Relaxed structures from a DFT study of gaseous ZrCl4(NCMe); name: (acetonitrile)tetrachlorozirconium

They can include metastable forms and fragments. An ion may have rearranged or come apart. Learned potentials proposed many of the starting structures.

The anion of ZrCl4(NCMe) (2 C, 4 Cl, 3 H, 1 N and 1 Zr atoms, charge -1, doublet), relaxed in ωB97X-D3(BJ):
11
pbc="F F F"
Zr 0.279 0.82 -1.285
Cl 0.583 2.376 0.564
Cl -0.882 2.576 -2.521
Cl -1.508 -0.727 -1.872
Cl 2.147 0.73 -2.791
C -0.443 -1.01 1.669
C 0.396 -0.661 0.503
N 1.405 -0.847 -0.119
H 0.026 -1.797 2.269
H -1.417 -1.345 1.309
H -0.586 -0.114 2.275

The neutral form of ZrCl3(NCMe) (2 C, 3 Cl, 3 H, 1 N and 1 Zr atoms, doublet), relaxed in ωB97X-D3(BJ):
10
pbc="F F F"
Zr -1.66 0.258 0.475
Cl -3.325 -0.547 -0.95
Cl -1.042 2.404 -0.274
Cl -2.273 0.485 2.717
C 1.783 -0.236 -0.531
C 0.45 -0.543 0.034
N -0.247 -1.377 0.568
H 2.164 0.681 -0.082
H 2.472 -1.064 -0.352
H 1.679 -0.061 -1.604

The cation of ZrCl3(NCMe) (2 C, 3 Cl, 3 H, 1 N and 1 Zr atoms, charge +1, singlet), relaxed in ωB97X-D3(BJ):
10
pbc="F F F"
Zr -2.242 0.757 0.383
Cl -3.573 -0.557 -0.915
Cl -2.306 2.946 -0.241
Cl -2.64 0.471 2.607
C 2.257 -0.761 -0.386
C 0.905 -0.3 -0.153
N -0.167 0.065 0.032
H 2.808 -0.735 0.557
H 2.222 -1.783 -0.77
H 2.735 -0.103 -1.115

The anion of ZrCl3(NCMe) (2 C, 3 Cl, 3 H, 1 N and 1 Zr atoms, charge -1, singlet), relaxed in ωB97X-D3(BJ):
10
pbc="F F F"
Zr -1.582 0.269 0.467
Cl -3.324 -0.666 -0.928
Cl -1.427 2.59 -0.328
Cl -2.024 0.552 2.83
C 1.786 -0.298 -0.533
C 0.378 -0.335 -0.023
N -0.23 -1.306 0.52
H 2.343 0.49 -0.018
H 2.293 -1.259 -0.391
H 1.786 -0.037 -1.596
